Simulation summary

[HSE06] monoclinic Ga₂O₃, O-site vacancy paired with Li on the Ga site, charge +1, spin 1/2, on the Ga site with 4 O at a mean 1.84 Å and the O site with 3 Ga at a mean 1.91 Å, about C1 symmetry, nucleus: Ga with 4 O at 1.83 to 1.86 Å, 3.34 Å from the atom with the most spin (remark: the isotropic part lacks core polarization): smallest-magnitude principal value of the ⁶⁹Ga hyperfine tensor = -15.6 MHz, intermediate-magnitude principal value of the ⁶⁹Ga hyperfine tensor = -16.8 MHz, gallium-69 hyperfine parameter along the principal axis of strongest coupling = -17.2 MHz
[HSE06] HfZrO₄ (Pc), Ga on the Hf site paired with F on the O site, polar orthorhombic phase, Hf and Zr in alternate (001) planes, charge +1, spin 1/2, on the O site with 2 Hf and 1 Zr at a mean 2.11 Å, about C1 symmetry, nucleus: Ga with 5 O at 1.89 to 2.05 Å, part of the defect, 2.02 Å from the atom with the most spin (remark: a lower, rearranged state exists; the isotropic part lacks core polarization): smallest-magnitude principal value of the ⁶⁹Ga hyperfine tensor = -73.4 MHz, intermediate-magnitude principal value of the ⁶⁹Ga hyperfine tensor = -73.9 MHz, gallium-69 hyperfine parameter along the principal axis of strongest coupling = -76.9 MHz
[HSE06] rutile GeO₂, Si on the Ge site paired with Ga on the Ge site, charge +1, spin 1, about Cs symmetry, nucleus: Ga with 6 O at 1.87 to 2.10 Å, part of the defect, 2.1 Å from the atom with the most spin (remark: the isotropic part lacks core polarization): smallest-magnitude principal value of the ⁶⁹Ga hyperfine tensor = -28.5 MHz, intermediate-magnitude principal value of the ⁶⁹Ga hyperfine tensor = -29.6 MHz, gallium-69 hyperfine parameter along the principal axis of strongest coupling = -31.4 MHz
[HSE06] GaN, interstitial Ag, charge +2, spin 1/2, about Cs symmetry, nucleus: Ga with 4 N at 1.85 to 2.11 Å, 1 Ag at 2.35 Å and 3 Ga at 2.58 to 2.67 Å, part of the defect, 3.54 Å from the atom with the most spin (remark: the isotropic part lacks core polarization): smallest-magnitude principal value of the ⁶⁹Ga hyperfine tensor = 12.9 MHz, intermediate-magnitude principal value of the ⁶⁹Ga hyperfine tensor = 13.6 MHz, gallium-69 hyperfine parameter along the principal axis of strongest coupling = 15.2 MHz
[HSE06] zinc-blende GaP (F-43m), S on P's site next to S on P's site, charge +1, spin 1/2, about C2v symmetry, nucleus: Ga with 2 P at 2.39 to 2.40 Å and 2 S at 2.53 Å, with the most spin (remark: this charge is never the stable one; the isotropic part lacks core polarization): smallest-magnitude principal value of the ⁶⁹Ga hyperfine tensor = 3625 MHz, intermediate-magnitude principal value of the ⁶⁹Ga hyperfine tensor = 3635 MHz, gallium-69 hyperfine parameter along the principal axis of strongest coupling = 3735 MHz
[HSE06] GaAs, As-site vacancy paired with a Ga antisite on the As site, charge +2, spin 1/2, about Cs symmetry, nucleus: Ga with 1 Ga at 2.45 Å and 3 As at 2.47 to 2.50 Å, 2.45 Å from the atom with the most spin (remark: probably depends on the cell's size; the isotropic part lacks core polarization): smallest-magnitude principal value of the ⁶⁹Ga hyperfine tensor = -42.8 MHz, intermediate-magnitude principal value of the ⁶⁹Ga hyperfine tensor = -44.5 MHz, gallium-69 hyperfine parameter along the principal axis of strongest coupling = -45.1 MHz
[HSE06] alpha-Al2O3 (R-3c), Ga on Al's site next to a vacancy of Al, charge 0, spin 3/2, about C1 symmetry, nucleus: Ga with 6 O at 1.87 to 2.06 Å, part of the defect, 2.03 Å from the atom with the most spin (remark: a state with opposed spins is lower; the ground state is unsure; the isotropic part lacks core polarization): smallest-magnitude principal value of the ⁶⁹Ga hyperfine tensor = -28.2 MHz, intermediate-magnitude principal value of the ⁶⁹Ga hyperfine tensor = -30.1 MHz, gallium-69 hyperfine parameter along the principal axis of strongest coupling = -31.3 MHz